Simulation summary

With LAK on r2SCAN geometries, we obtain for an O atom (bonded to 1 In, 1 Ga and 2 Zn; 2.90 Å from the defect) at interstitial H (charge +1; as a hydroxyl; nearest metals Zn at 2.3 Å, Zn at 2.4 Å, Zn at 2.5 Å, In at 2.5 Å and In at 2.7 Å) in a-InGaZnO$_{4}$ (remark: such values missed their lab check; a learned potential made the glass) a ¹⁷O C_Q of -2.73 MHz.